Task: estimate the r²SCAN result for BaNiZnGe2 in F222.
Answer: bulk modulus B 54 GPa

Task: estimate the MACE-MPA-0 (machine-learned potential) result for Co2WSi2 in I4/mmm.
Answer: bulk modulus B 271 GPa

Task: estimate the GGA-PBEsol result for Pb4Cd3S5Te2 in Cm.
Answer: bulk modulus B 56 GPa

Task: estimate the PET-OMat-S+D3(BJ) (machine-learned potential) result for W2MoS4Te2 in Cm.
Answer: bulk modulus B 54 GPa

Q: What does MACE-MPA-0 (machine-learned potential) give for CsInBr3 in R-3?
A: The bulk modulus B is 14 GPa.

Q: What does MEAM (force field) give for VPt8 in I4/mmm?
A: The bulk modulus B is 284 GPa.

Q: What does GGA-PBEsol give for ZnCu3O4 in Pm-3m?
A: The bulk modulus B is 201 GPa.

Task: estimate the PET-OMat-S (machine-learned potential) result for MgTiNi in P4/nmm.
Answer: bulk modulus B 72 GPa

Task: estimate the PET-MAD-S 1.6 (machine-learned potential) result for SrMg2Rh2 in P4/mbm.
Answer: bulk modulus B 72 GPa

Q: What does GGA-PBEsol give for Rh3In2S2 in R-3m?
A: The bulk modulus B is 116 GPa.

Q: What does GGA-PBEsol give for Na2PbI4 in Cmmm?
A: The bulk modulus B is 11 GPa.

Task: estimate the MACE-MPA-0 (machine-learned potential) result for Ti4TaNb3Ru8 in R-3m.
Answer: bulk modulus B 206 GPa

Task: estimate the SevenNet-l3i5 (machine-learned potential) result for Sr4RuGaO8 in Cmmm (remark: not the ground state).
Answer: bulk modulus B 112 GPa

Task: estimate the PET-OMat-S (machine-learned potential) result for Nb7Mn6 in R-3m.
Answer: bulk modulus B 172 GPa

Task: estimate the HSE result for In5AlN4P2 in P3m1.
Answer: bulk modulus B 109 GPa

Task: estimate the PET-OMAD-S (machine-learned potential) result for Ta4MoRuC2N4 in Cm.
Answer: bulk modulus B 251 GPa

Q: What does HSE give for YbNbO4 in I41/amd?
A: The bulk modulus B is 147 GPa.

Task: estimate the GGA-PBEsol result for SbTeSe in P-1 (remark: doubtful: the k-mesh, or the interpolation on it, may be too coarse).
Answer: bulk modulus B 23 GPa

Task: estimate the GGA-PBEsol result for Al5PSb4 in Imm2.
Answer: bulk modulus B 58 GPa

Task: estimate the GGA-PBEsol result for NbRu2Fe in P4/mmm.
Answer: bulk modulus B 243 GPa

Task: estimate the PET-MAD-S 1.6 (machine-learned potential) result for Mg2Zn3SSe4 in P1.
Answer: bulk modulus B 57 GPa

Task: estimate the GGA-PBEsol result for Au3TaSe4 in P-43m.
Answer: bulk modulus B 35 GPa

Task: estimate the PET-OMAD-S (machine-learned potential) result for Pd8GaTe2 in P-1.
Answer: bulk modulus B 154 GPa

Task: estimate the r²SCAN result for BaHBrCl in Pm.
Answer: bulk modulus B 30 GPa